Relaxed structures from a DFT study of an O vacancy near the interface of SiO2 on the polar faces of 4H-SiC

They can include metastable forms and reference structures, such as a clean host or a free molecule. Learned potentials proposed many of the starting structures, and made any amorphous part.

A reaction's end (C91H10O63Si120), relaxed in HSE06:
284
Lattice="11.0972 0 0 -0.4268 11.089 0 -0.8096 0.6209 25.9901" pbc="T T T"
C 3.192 7.606 0.648
C 4.951 1.654 0.668
C 4.125 4.621 0.718
C 6.185 6.867 0.75
C 8.286 9.051 0.713
C 10.875 0.121 0.79
C 7.988 1.056 0.755
C 1.929 2.388 0.805
C 10.047 3.058 0.821
C 7.066 3.901 0.822
C 1.008 5.301 0.76
C 9.216 6.078 0.818
C 0.205 8.293 0.821
C 5.324 9.821 0.805
C 2.34 10.556 0.784
Si 2.789 5.845 1.25
Si 3.663 2.898 1.325
Si 7.051 10.337 1.299
Si 1.487 0.664 1.405
Si 6.62 2.185 1.37
Si 0.64 3.58 1.417
Si 8.771 4.329 1.416
Si 5.787 5.136 1.389
Si 7.883 7.335 1.365
Si 4.898 8.088 1.357
Si 1.92 8.812 1.362
Si 10.001 9.507 1.39
Si 4.056 11.051 1.375
Si 9.657 1.371 1.524
Si -0.195 6.588 1.458
C 3.644 2.888 3.227
C 2.77 5.848 3.18
C 7.904 7.325 3.25
C 4.898 8.074 3.239
C 1.927 8.804 3.249
C 7.054 10.317 3.212
C 1.492 0.668 3.282
C 6.616 2.154 3.256
C 0.646 3.61 3.291
C 8.764 4.363 3.286
C 5.77 5.12 3.266
C -0.198 6.575 3.31
C 10.02 9.524 3.271
C 4.056 11.039 3.256
C 9.625 1.391 3.354
Si 6.614 8.574 3.849
Si 6.191 0.432 3.878
Si 3.206 1.173 3.889
Si 0.234 1.895 3.939
Si 8.321 2.637 3.906
Si 5.338 3.388 3.88
Si 2.365 4.125 3.859
Si 10.471 4.846 3.911
Si 7.474 5.603 3.888
Si 4.474 6.346 3.859
Si 1.517 7.076 3.88
Si 9.605 7.809 3.903
Si 3.628 9.309 3.879
Si 0.639 10.026 3.892
Si 8.747 10.752 3.913
C 6.61 8.566 5.746
C 6.188 0.417 5.767
C 3.202 1.167 5.782
C 0.221 1.896 5.809
C 8.316 2.633 5.784
C 5.336 3.38 5.771
C 2.364 4.124 5.759
C 10.464 4.85 5.786
C 7.47 5.6 5.77
C 4.474 6.345 5.753
C 1.511 7.075 5.767
C 9.604 7.809 5.782
C 3.626 9.304 5.771
C 0.638 10.028 5.783
C 8.742 10.754 5.79
Si 1.499 0.665 6.414
Si 9.597 1.394 6.393
Si 6.607 2.136 6.391
Si 3.633 2.889 6.401
Si 0.659 3.627 6.393
Si 8.749 4.362 6.386
Si 5.753 5.113 6.375
Si 2.781 5.845 6.397
Si -0.199 6.58 6.382
Si 7.885 7.331 6.376
Si 4.905 8.069 6.382
Si 1.924 8.8 6.398
Si 10.028 9.532 6.408
Si 7.033 10.277 6.405
Si 4.056 11.023 6.403
C 7.877 7.335 8.248
C 1.493 0.667 8.298
C 9.591 1.388 8.262
C 6.599 2.124 8.269
C 3.631 2.882 8.293
C 0.659 3.626 8.264
C 8.746 4.356 8.259
C 5.744 5.113 8.252
C 2.775 5.843 8.287
C -0.199 6.583 8.252
C 4.905 8.066 8.271
C 1.921 8.799 8.283
C 10.026 9.535 8.289
C 7.03 10.279 8.295
C 4.052 11.018 8.294
Si 10.052 3.102 8.849
Si 7.006 3.856 8.841
Si 9.176 6.115 8.83
Si 7.889 0.916 8.922
Si 4.9 1.647 8.944
Si 1.925 2.398 8.923
Si 4.051 4.606 8.916
Si 1.065 5.346 8.909
Si 6.179 6.832 8.896
Si 3.205 7.571 8.913
Si 0.213 8.301 8.905
Si 8.311 9.046 8.91
Si 5.324 9.783 8.929
Si 2.347 10.522 8.919
Si -0.65 11.265 8.912
C 10.057 3.087 10.703
C 6.992 3.844 10.689
C 9.171 6.118 10.675
C 7.888 0.919 10.829
C 1.919 2.404 10.819
C 4.053 4.604 10.813
C 1.06 5.34 10.807
C 6.176 6.829 10.79
C 3.206 7.574 10.807
C 0.205 8.293 10.792
C 8.305 9.042 10.802
C 5.321 9.781 10.831
C 2.339 10.522 10.804
C -0.659 11.27 10.8
C 4.895 1.641 10.865
Si 8.741 4.35 11.089
Si 1.482 0.672 11.401
Si 0.607 3.614 11.432
Si 5.781 5.09 11.389
Si 2.778 5.849 11.415
Si -0.248 6.558 11.393
Si 7.892 7.296 11.392
Si 1.909 8.798 11.414
Si 10.023 9.538 11.396
Si 7.03 10.277 11.443
Si 9.596 1.421 11.453
Si 6.616 2.16 11.453
Si 3.616 2.891 11.478
Si 4.909 8.059 11.466
Si 4.032 10.992 11.484
C 8.743 4.331 12.811
C 1.481 0.669 13.255
C 5.825 5.077 13.271
C 2.798 5.864 13.292
C -0.279 6.524 13.292
C 7.908 7.263 13.286
C 1.885 8.79 13.286
C 10.021 9.55 13.263
C 7.025 10.274 13.33
C 9.587 1.445 13.424
C 6.625 2.173 13.386
C 3.594 2.906 13.421
C 0.566 3.612 13.362
C 4.921 8.051 13.408
C 4.022 10.971 13.41
Si 10.205 4.781 13.829
Si 7.647 5.429 13.792
Si 9.602 7.807 13.85
Si 8.364 2.875 13.87
Si 2.264 4.189 13.919
Si 4.55 6.291 13.904
Si 1.435 7.057 13.865
Si 0.622 10.037 13.873
Si 8.734 10.768 13.928
Si 6.173 0.423 13.967
Si 3.161 1.141 13.953
Si 0.231 1.868 13.973
Si 5.346 3.41 13.951
Si 6.667 8.519 13.958
Si 3.553 9.202 14.047
C 8.736 4.397 15.127
H 1.295 7.122 15.312
O 2.029 4.523 15.492
O 4.729 6.151 15.541
O 9.538 7.94 15.481
O 0.67 10.205 15.516
O 6.066 0.435 15.582
O 2.941 1.027 15.584
O 0.42 1.652 15.634
O 5.457 3.623 15.586
O 6.986 8.554 15.589
O 8.736 10.504 15.558
O 3.304 8.907 15.666
Si 8.479 8.996 16.125
Si 1.515 0.536 16.205
H 8.727 4.437 16.212
Si 5.094 4.898 16.511
H 10.334 1.737 17.02
Si 2.304 5.117 16.952
Si 6.169 0.76 17.145
O 2.352 6.727 17.105
Si 3.007 8.224 17.128
O 7.398 1.775 17.356
O 3.765 4.569 17.376
O 4.838 1.515 17.686
O 6.171 5.254 17.656
O 8.707 8.948 17.698
O 1.182 11.471 17.806
O 9.966 1.53 17.889
O 1.222 4.335 17.861
O 4.442 8.191 17.864
O 5.962 10.422 17.886
O 1.995 9.074 18.066
Si 8.585 2.167 18.372
O 8.687 3.792 18.467
O 8.852 6.493 18.722
Si 5.494 9.091 18.684
Si 8.323 8.009 18.949
Si 1.419 10.309 18.941
Si 4.41 2.24 19.068
O 2.824 2.536 19.102
O 6.715 8.104 19.063
Si 1.634 3.607 19.246
Si 5.782 5.054 19.249
O 5.246 3.549 19.45
Si 8.626 5.066 19.463
H 4.805 6.022 19.739
O 0.01 10.04 19.672
O 8.191 1.519 19.802
O 0.361 2.934 19.972
O 2.129 4.862 20.138
O 7.147 5.158 20.115
O 4.829 9.599 20.056
O 4.835 1.209 20.224
O 2.455 10.643 20.166
O 8.994 8.611 20.274
O 9.734 4.853 20.614
Si 3.996 10.819 20.688
Si 10.039 9.703 20.837
Si -0.504 3.6 21.183
Si 8.673 1.216 21.307
O 9.196 10.991 21.338
Si 1.719 5.331 21.616
O 1.057 6.797 21.635
O 9.592 2.484 21.763
H 3.822 4.825 22.021
O -0.294 9.021 22.093
O 7.332 1.048 22.225
O 0.611 4.255 22.192
O 4.471 10.846 22.241
O 3.155 5.421 22.365
Si 0.213 7.636 22.729
Si 6.024 0.579 23.093
O 10.034 6.742 23.207
O 5.233 1.778 23.841
O 1.2 7.887 23.986
O 8.887 4.463 24.14
O 3.735 3.796 24.291
O 3.985 8.209 24.302
O 6.671 8.292 24.321
O 6.131 10.73 24.293
O 2.646 1.526 24.376
O 9.812 2.052 24.356
H 2.43 6.045 24.42
O 5.068 5.969 24.438
O 2.377 10.075 24.368
O 8.681 10.433 24.355
O 0.006 11.216 24.373
Si 9.64 5.88 24.507
Si 4.015 2.294 24.771
Si 3.602 5.295 24.839
Si 2.468 8.519 24.778
Si 7.282 9.738 24.847
Si 5.341 7.514 24.874
Si 1.51 11.287 24.934
Si 9.648 11.64 24.919
Si 8.841 3.129 25.088
O -0.052 5.685 25.332
O 7.493 2.145 25.37
O 8.588 6.768 25.372
H 1.063 3.023 25.699
H 6.265 4.543 25.718
H -0.626 8.865 25.717
H 4.482 10.447 25.703
